Calculated properties

| formula | case | theory | remark | result |
|---|---|---|---|---|
| amorphous InGaZnO_x (In/Ga/Zn molar ratio 2/3/1) | O atom (neighbours Ga at 1.89 Å (which has 4 O), Ga at 1.93 Å (5 O), In at 2.23 Å (6 O), In at 2.51 Å (5 O); 3.37 Å from the defect) at an O vacancy holding one H (charge +1; as H on metal; the missing O was bonded to 1 In, 1 Ga and 2 Zn; nearest metals Zn at 1.9 Å, Zn at 2.0 Å, Ga at 2.1 Å, In at 2.4 Å and In at 3.3 Å) | HSE06 ΔSCF on r2SCAN geometries | not checked against measurements; a learned potential made the glass; without the cell's charged background, about 0.2 eV higher per unit of positive charge | O 1s binding energy relative to the average for oxygen in the defect-free film 0.45 eV |
| zincite (zinc(II) oxide) | N–S defect pair (N_O–S_O), charge 0, spin 1/2, about Cs symmetry, nucleus: Zn with 3 O at 1.96 Å and 1 S at 2.29 Å, 5.22 Å from the atom with the most spin | DFT-HSE06 | the isotropic part lacks core polarization | ⁶⁷Zn Fermi contact parameter a 3.79 MHz; Zn-67 anisotropic HFCC A_dip (A∥ = A_iso + 2A_dip) 1.39 MHz |